{"compound": "NaPbB5O9", "space_group": "P21/c", "system": "N on O's site, site 4e at 0.43 0.63 0.73", "method": "DD-RSH-CAM", "(+3/+2) triple donor level above the valence band [eV]": 0.77, "(+3/+2) triple donor level below the conduction band [eV]": 7.08, "(+2/+1) double donor level above the valence band [eV]": 2.06, "(+2/+1) double donor level below the conduction band [eV]": 5.79, "(+1/0) donor level above the valence band [eV]": 2.09, "donor ionization energy (+1/0) [eV]": 5.76}